TaMn2Ga (P4/mmm), V substituting for Ta, 1 in 8
functional: PBEsol+DMFT
largest lasting moment of a d shell in the paramagnet: 1.391 μB
largest instantaneous moment of a d shell: 2.352 μB

trigonal TiV3In2C2 (P3m1, No. 156)
functional: HSE06 hybrid DFT
density of states within about 0.4 eV of the Fermi level: 0.425 states/eV per atom